When monoclinic HgAlGaS4 in No. 3 (+4.5% shear strain between [010] and [100]) is calculated with DFT (PBEsol), the conduction-band effective mass is 0.21 m_e.
We ran DFT (PBE) on orthorhombic MgGeN2 in No. 33 (-0.75% biaxial strain in the (001) plane) and found that its conduction-band effective mass is 0.24 m_e.
We ran GLLB-SC on monoclinic ordered Ga0.25Al0.75N in No. 12 (+2% biaxial strain in the (001) plane) and found that its conduction-band effective mass is 0.29 m_e.
When monoclinic SiS2 in No. 5 is calculated with DFT (PBEsol), the conduction-band effective mass is 0.59 m_e.
We ran DFT (PBE) on tetragonal Lu2ScAlO6 in No. 123 and found that its conduction-band effective mass is 0.45 m_e.
When tetragonal GaAl2Sb3 in No. 119 (-1% uniaxial strain along [001]) is calculated with DFT (PBE), the conduction-band effective mass is 0.08 m_e.
When cubic KTaO3 is calculated with DFT (PBEsol), the conduction-band effective mass is 0.38 m_e. When KTaO3 (Pm-3m) is measured, the electron mass is 0.8 m_e (perovskite, density-of-states, Seebeck coefficient).
We ran rev-vdW-DF2 on rhombohedral GeSb2S2Te2 in No. 160 and found that its conduction-band effective mass is 0.18 m_e.
We ran DFT (PBE) on orthorhombic W2MoO9 in No. 65 (remark: doubtful: the gap is so narrow that the bands may be inverted) and found that its conduction-band effective mass is 0.23 m_e.
When B2AsSb in P-4m2 is calculated with DFT (PBEsol) (remark: doubtful), the conduction-band effective mass is 0.30 m_e.
When LaGaIn2O6 in R3 is calculated with r2SCAN+rVV10, the conduction-band effective mass is 0.27 m_e.
When HgZn5Te6 in Cm (-2% biaxial strain in the (100) plane) is calculated with DFT (LDA), the conduction-band effective mass is 0.06 m_e.
We ran DFT (PBE) on orthorhombic ordered Zr0.75Hf0.25O2 in No. 38 (-3% uniaxial strain along [100]) and found that its conduction-band effective mass is 0.88 m_e.
We ran DFT (LDA) on monoclinic Ge5SiP6 in No. 8 (remark: doubtful: the gap is so narrow that the bands may be inverted) and found that its conduction-band effective mass is 0.27 m_e.
We ran DFT (r2SCAN) on orthorhombic SrAl2Se4 in No. 66 (remark: doubtful) and found that its conduction-band effective mass is 0.55 m_e.
We ran DFT (PBEsol) on monoclinic ordered Sn0.5Si0.5O2 in No. 7 (+3% uniaxial strain along [010], other dimensions held) and found that its conduction-band effective mass is 0.59 m_e.
We ran r2SCAN+rVV10 on monoclinic MgZnSi2N4 in No. 7 (at 5 GPa) and found that its conduction-band effective mass is 0.36 m_e.
When orthorhombic KScHf2O6 in No. 38 is calculated with revTPSS (remark: doubtful), the conduction-band effective mass is 1.95 m_e.
We ran DFT (PBE) on NaZnHCl2 in Pmmm (at 20 GPa) and found that its conduction-band effective mass is 0.69 m_e.
We ran DFT (r2SCAN) on rhombohedral In4SiGe3O14 in No. 166 and found that its conduction-band effective mass is 0.22 m_e.
We ran revPBE+D3 on hexagonal ordered GaSe0.5S0.5 in No. 186 (+1.5% biaxial strain in the (0001) plane) and found that its conduction-band effective mass is 0.14 m_e.
When rhombohedral Li16Ta2N8O in No. 148 is calculated with PW91, the conduction-band effective mass is 0.81 m_e.
When Sc2NBr3 in Ibam (at 3 GPa) is calculated with DFT (r2SCAN), the conduction-band effective mass is 1.60 m_e.
We ran DFT (r2SCAN) on ZnIn2Se4 in Aem2 and found that its conduction-band effective mass is 0.14 m_e.
We ran DFT (r2SCAN) on monoclinic ordered Si0.5Ge2.5N4 in No. 6 and found that its conduction-band effective mass is 0.29 m_e.
When cubic SnS2 in No. 227 (+2.25% biaxial strain in the (001) plane) is calculated with DFT (PBE), the conduction-band effective mass is 0.46 m_e.
When half-Heusler TaFeSb (-1% biaxial strain in the (001) plane) is calculated with GLLB-SC (remark: doubtful), the conduction-band effective mass is 0.35 m_e.
We ran DFT (PBE) on InGa3Al2N6 in P3m1 (+1.5% biaxial strain in the (0001) plane) and found that its conduction-band effective mass is 0.17 m_e.
When cubic PbSi5N8 in No. 216 is calculated with PBE+rVV10L, the conduction-band effective mass is 0.21 m_e.
We ran TASK on monoclinic InAlS3 in No. 8 (-3% uniaxial strain along [010]) and found that its conduction-band effective mass is 0.43 m_e.
When monoclinic NaInCl4 in No. 12 is calculated with PBE+D3, the conduction-band effective mass is 0.53 m_e.
When ZrSnS3Se in P3m1 (+0.75% biaxial strain in the (0001) plane) is calculated with r2SCAN+D3(BJ), the conduction-band effective mass is 0.59 m_e.